DFT results

At the r2SCAN + spin-orbit coupling level, CuBSeS (space group I212121) shows an undoped conductivity σ along lattice vector a divided by scattering time τ at 900 K of 0.00012 ×10¹⁸ per Ω m s, a conductivity-to-relaxation-time ratio (undoped, b direction, 900 K) of 0.00015 ×10¹⁸ per Ω m s and an undoped conductivity σ along lattice vector c divided by scattering time τ at 900 K of 0.00013 ×10¹⁸ per Ω m s. According to r2SCAN + spin-orbit coupling, ordered Bi₂Te₁.₅Se₁.₅ (space group #8) (remark: The undoped crystal's own electrons and holes change the coefficient by 10 μV/K or more up to 10¹⁸ per cm³ at 300 K, up to 10¹⁹ at 600 K and up to 10²⁰ at 900 K, and the second set's often at heavier doping and lower temperature too. Those values, of which some even have their sign reversed, hang on the gap, and on giving electrons and holes the same relaxation time. r2SCAN usually makes a gap too narrow. HSE06 gives these bands a gap of 0.21 eV) has a relaxation-time-normalized electrical conductivity of the undoped crystal at room temperature of 0.065 ×10¹⁸ per Ω m s, a relaxation-time-normalized electrical conductivity of the undoped crystal at 600 K of 1.1 ×10¹⁸ per Ω m s and a relaxation-time-normalized electrical conductivity of the undoped crystal at 900 K of 3.3 ×10¹⁸ per Ω m s. According to r2SCAN + spin-orbit coupling, InSiSe₃ (space group #162) has a relaxation-time-normalized electrical conductivity of the undoped crystal at 900 K of 0.0038 ×10¹⁸ per Ω m s. At the r2SCAN + spin-orbit coupling level, AlTaS4 (space group P2/m) (remark: The undoped crystal's own electrons and holes change the coefficient by 10 μV/K or more up to 10¹⁸ per cm³ at 300 K, up to 10²⁰ at 600 K and up to 10²⁰ at 900 K, and the second set's often at heavier doping and lower temperature too. Those values, of which some even have their sign reversed, hang on the gap, and on giving electrons and holes the same relaxation time. r2SCAN usually makes a gap too narrow. HSE06 gives these bands a gap of 0.55 eV) shows an undoped σ/τ along the least conducting axis at room temperature of 0.021 ×10¹⁸ per Ω m s, an undoped σ/τ along the least conducting axis at 600 K of 0.47 ×10¹⁸ per Ω m s and an undoped σ/τ along the least conducting axis at 900 K of 1.7 ×10¹⁸ per Ω m s. At the HSE06 + spin-orbit coupling level, Cd4Te2SeS (space group I-42m) shows an undoped conductivity σ along lattice vector a divided by scattering time τ at 600 K of 3.3e-05 ×10¹⁸ per Ω m s, an undoped conductivity σ along lattice vector a divided by scattering time τ at 900 K of 0.0028 ×10¹⁸ per Ω m s, an undoped conductivity σ along lattice vector c divided by scattering time τ at 600 K of 3.2e-05 ×10¹⁸ per Ω m s and an undoped conductivity σ along lattice vector c divided by scattering time τ at 900 K of 0.0028 ×10¹⁸ per Ω m s. At the r2SCAN + spin-orbit coupling level, Al₂Te₅ (space group #87) (remark: The undoped crystal's own electrons and holes change the coefficient by 10 μV/K or more up to 10¹⁸ per cm³ at 900 K, and the second set's often at heavier doping and lower temperature too. Those values hang on the gap, and on giving electrons and holes the same relaxation time. r2SCAN usually makes a gap too narrow. HSE06 gives these bands a gap of 1.58 eV) shows a relaxation-time-normalized electrical conductivity of the undoped crystal at 900 K of 0.0046 ×10¹⁸ per Ω m s. At the HSE06 + spin-orbit coupling level, CaBiCuS₃ (space group #11) shows a relaxation-time-normalized electrical conductivity of the undoped crystal at 600 K of 9.3e-05 ×10¹⁸ per Ω m s and a relaxation-time-normalized electrical conductivity of the undoped crystal at 900 K of 0.0065 ×10¹⁸ per Ω m s. At the r2SCAN + spin-orbit coupling level, Ba₂GaGeN (space group #11) (remark: The undoped crystal's own electrons and holes change the coefficient by 10 μV/K or more up to 10¹⁹ per cm³ at 300 K, up to 10²⁰ at 600 K and up to 10²⁰ at 900 K, and the second set's often at heavier doping and lower temperature too. Those values hang on the gap, and on giving electrons and holes the same relaxation time. r2SCAN usually makes a gap too narrow. HSE06 gives these bands a gap of 0.37 eV) shows a σ/τ (undoped, best-conducting axis, 300 K) of 1.0 ×10¹⁸ per Ω m s, a σ/τ (undoped, best-conducting axis, 600 K) of 7.4 ×10¹⁸ per Ω m s, a σ/τ (undoped, best-conducting axis, 900 K) of 17 ×10¹⁸ per Ω m s, an undoped σ/τ along the second-best conducting axis at room temperature of 0.22 ×10¹⁸ per Ω m s, an undoped σ/τ along the second-best conducting axis at 600 K of 1.6 ×10¹⁸ per Ω m s and an undoped σ/τ along the second-best conducting axis at 900 K of 3.8 ×10¹⁸ per Ω m s. According to r2SCAN + spin-orbit coupling, LaBi₃S₆ (space group #11) (remark: The undoped crystal's own electrons and holes change the coefficient by 10 μV/K or more up to 10¹⁸ per cm³ at 900 K, and the second set's often at heavier doping and lower temperature too. Those values hang on the gap, and on giving electrons and holes the same relaxation time. r2SCAN usually makes a gap too narrow. HSE06 gives these bands a gap of 1.32 eV) has a σ/τ (undoped, best-conducting axis, 600 K) of 0.00041 ×10¹⁸ per Ω m s, a σ/τ (undoped, best-conducting axis, 900 K) of 0.020 ×10¹⁸ per Ω m s, an undoped σ/τ along the second-best conducting axis at 600 K of 0.00040 ×10¹⁸ per Ω m s, an undoped σ/τ along the second-best conducting axis at 900 K of 0.015 ×10¹⁸ per Ω m s, an undoped σ/τ along the least conducting axis at 600 K of 0.00031 ×10¹⁸ per Ω m s and an undoped σ/τ along the least conducting axis at 900 K of 0.012 ×10¹⁸ per Ω m s. At the r2SCAN+U + spin-orbit coupling level, Zn₂Ni₃O₈ (space group #12) (remark: The undoped crystal's own electrons and holes change the coefficient by 10 μV/K or more up to 10¹⁹ per cm³ at 900 K, and the second set's often at heavier doping and lower temperature too. Those values hang on the gap, and on giving electrons and holes the same relaxation time. HSE06 gives these bands a gap of 2.32 eV) shows a relaxation-time-normalized electrical conductivity of the undoped crystal at 600 K of 0.00054 ×10¹⁸ per Ω m s and a relaxation-time-normalized electrical conductivity of the undoped crystal at 900 K of 0.027 ×10¹⁸ per Ω m s. At the HSE06 + spin-orbit coupling level, Ca₃Cu₂Zn₂P₄ (space group #164) shows a relaxation-time-normalized electrical conductivity of the undoped crystal at 600 K of 0.018 ×10¹⁸ per Ω m s and a relaxation-time-normalized electrical conductivity of the undoped crystal at 900 K of 0.26 ×10¹⁸ per Ω m s. According to r2SCAN + spin-orbit coupling, alpha-Na2S2 (space group P-62m) (remark: The undoped crystal's own electrons and holes change the coefficient by 10 μV/K or more up to 10¹⁸ per cm³ at 900 K, and the second set's often at heavier doping and lower temperature too. Those values hang on the gap, and on giving electrons and holes the same relaxation time. r2SCAN usually makes a gap too narrow. HSE06 gives these bands a gap of 1.89 eV) has a relaxation-time-normalized electrical conductivity of the undoped crystal at 600 K of 0.00014 ×10¹⁸ per Ω m s and a relaxation-time-normalized electrical conductivity of the undoped crystal at 900 K of 0.013 ×10¹⁸ per Ω m s. At the HSE06 + spin-orbit coupling level, HfSnS3 (space group Pnma) shows an undoped conductivity σ along lattice vector a divided by scattering time τ at 900 K of 0.00018 ×10¹⁸ per Ω m s, a conductivity-to-relaxation-time ratio (undoped, b direction, 900 K) of 0.00064 ×10¹⁸ per Ω m s and an undoped conductivity σ along lattice vector c divided by scattering time τ at 900 K of 0.00010 ×10¹⁸ per Ω m s. According to r2SCAN + spin-orbit coupling, tetragonal CsAuI₃ perovskite (space group #139) (remark: The undoped crystal's own electrons and holes change the coefficient by 10 μV/K or more up to 10¹⁹ per cm³ at 600 K and up to 10¹⁹ at 900 K, and the second set's often at heavier doping and lower temperature too. Those values, of which some even have their sign reversed, hang on the gap, and on giving electrons and holes the same relaxation time. r2SCAN usually makes a gap too narrow. HSE06 gives these bands a gap of 0.73 eV) has a relaxation-time-normalized electrical conductivity of the undoped crystal at room temperature of 0.00061 ×10¹⁸ per Ω m s, a relaxation-time-normalized electrical conductivity of the undoped crystal at 600 K of 0.17 ×10¹⁸ per Ω m s and a relaxation-time-normalized electrical conductivity of the undoped crystal at 900 K of 1.3 ×10¹⁸ per Ω m s. According to HSE06 + spin-orbit coupling, BaCuTeF (space group #129) has a relaxation-time-normalized electrical conductivity of the undoped crystal at 900 K of 0.00012 ×10¹⁸ per Ω m s. At the HSE06 + spin-orbit coupling level, α-La₂S₃ shows an undoped conductivity σ along lattice vector a divided by scattering time τ at 900 K of 0.00019 ×10¹⁸ per Ω m s, a conductivity-to-relaxation-time ratio (undoped, b direction, 900 K) of 0.00018 ×10¹⁸ per Ω m s and an undoped conductivity σ along lattice vector c divided by scattering time τ at 900 K of 0.00018 ×10¹⁸ per Ω m s. At the r2SCAN + spin-orbit coupling level, NbO₂I (space group #62) (remark: The undoped crystal's own electrons and holes change the coefficient by 10 μV/K or more up to 10¹⁸ per cm³ at 900 K, and the second set's often at heavier doping and lower temperature too. Those values hang on the gap, and on giving electrons and holes the same relaxation time. r2SCAN usually makes a gap too narrow. HSE06 gives these bands a gap of 1.67 eV) shows a relaxation-time-normalized electrical conductivity of the undoped crystal at 600 K of 0.00016 ×10¹⁸ per Ω m s and a relaxation-time-normalized electrical conductivity of the undoped crystal at 900 K of 0.011 ×10¹⁸ per Ω m s. At the r2SCAN + spin-orbit coupling level, Rb₂PtTe₂ (space group #71) (remark: The undoped crystal's own electrons and holes change the coefficient by 10 μV/K or more up to 10¹⁹ per cm³ at 900 K, and the second set's often at heavier doping and lower temperature too. Those values hang on the gap, and on giving electrons and holes the same relaxation time. r2SCAN usually makes a gap too narrow. HSE06 gives these bands a gap of 1.57 eV) shows a relaxation-time-normalized electrical conductivity of the undoped crystal at 600 K of 0.00053 ×10¹⁸ per Ω m s and a relaxation-time-normalized electrical conductivity of the undoped crystal at 900 K of 0.033 ×10¹⁸ per Ω m s. According to r2SCAN + spin-orbit coupling, BaCuN (space group #15) (remark: The undoped crystal's own electrons and holes change the coefficient by 10 μV/K or more up to 10²⁰ per cm³ at 300 K, up to 10²⁰ at 600 K and up to 10²¹ at 900 K, and the second set's often at heavier doping and lower temperature too. Those values, of which some even have their sign reversed, hang on the gap, and on giving electrons and holes the same relaxation time. r2SCAN can close a real gap. HSE06 gives these bands a gap of 0.55 eV) has a σ/τ (undoped, best-conducting axis, 300 K) of 2.4 ×10¹⁸ per Ω m s, a σ/τ (undoped, best-conducting axis, 600 K) of 5.4 ×10¹⁸ per Ω m s, a σ/τ (undoped, best-conducting axis, 900 K) of 8.6 ×10¹⁸ per Ω m s, an undoped σ/τ along the second-best conducting axis at room temperature of 2.0 ×10¹⁸ per Ω m s, an undoped σ/τ along the second-best conducting axis at 600 K of 4.5 ×10¹⁸ per Ω m s and an undoped σ/τ along the second-best conducting axis at 900 K of 7.4 ×10¹⁸ per Ω m s. At the HSE06 + spin-orbit coupling level, cubic CsK₂Sb shows a relaxation-time-normalized electrical conductivity of the undoped crystal at 900 K of 0.00049 ×10¹⁸ per Ω m s. At the HSE06 + spin-orbit coupling level, SnSe₃ (space group #11) shows a σ/τ (undoped, best-conducting axis, 300 K) of 57 ×10¹⁸ per Ω m s, a σ/τ (undoped, best-conducting axis, 600 K) of 62 ×10¹⁸ per Ω m s, a σ/τ (undoped, best-conducting axis, 900 K) of 69 ×10¹⁸ per Ω m s, an undoped σ/τ along the second-best conducting axis at room temperature of 45 ×10¹⁸ per Ω m s, an undoped σ/τ along the second-best conducting axis at 600 K of 52 ×10¹⁸ per Ω m s and an undoped σ/τ along the second-best conducting axis at 900 K of 61 ×10¹⁸ per Ω m s. According to HSE06 + spin-orbit coupling, Sr₂C₃ (space group #43) has a relaxation-time-normalized electrical conductivity of the undoped crystal at 900 K of 0.00034 ×10¹⁸ per Ω m s. At the r2SCAN + spin-orbit coupling level, Pt₃Si (space group #62) (remark: The undoped crystal's own electrons and holes change the coefficient by 10 μV/K or more up to 10²¹ per cm³ at 300 K, up to 10²¹ at 600 K and up to 10²¹ at 900 K, and the second set's often at heavier doping and lower temperature too. Those values hang on the overlap, and on giving electrons and holes the same relaxation time) shows an undoped conductivity σ along lattice vector a divided by scattering time τ at room temperature of 74 ×10¹⁸ per Ω m s, an undoped conductivity σ along lattice vector a divided by scattering time τ at 600 K of 83 ×10¹⁸ per Ω m s, an undoped conductivity σ along lattice vector a divided by scattering time τ at 900 K of 94 ×10¹⁸ per Ω m s, a conductivity-to-relaxation-time ratio (undoped, b direction, 300 K) of 130 ×10¹⁸ per Ω m s, a conductivity-to-relaxation-time ratio (undoped, b direction, 600 K) of 140 ×10¹⁸ per Ω m s and a conductivity-to-relaxation-time ratio (undoped, b direction, 900 K) of 150 ×10¹⁸ per Ω m s. According to r2SCAN + spin-orbit coupling, Sc₂Te₃ (space group #70) (remark: The undoped crystal's own electrons and holes change the coefficient by 10 μV/K or more up to 10¹⁹ per cm³ at 300 K, up to 10²⁰ at 600 K and up to 10²⁰ at 900 K, and the second set's often at heavier doping and lower temperature too. Those values, of which some even have their sign reversed, hang on the overlap, and on giving electrons and holes the same relaxation time. r2SCAN can close a real gap. HSE06 gives these bands a gap of 0.26 eV) has a relaxation-time-normalized electrical conductivity of the undoped crystal at room temperature of 2.6 ×10¹⁸ per Ω m s, a relaxation-time-normalized electrical conductivity of the undoped crystal at 600 K of 5.8 ×10¹⁸ per Ω m s and a relaxation-time-normalized electrical conductivity of the undoped crystal at 900 K of 9.5 ×10¹⁸ per Ω m s.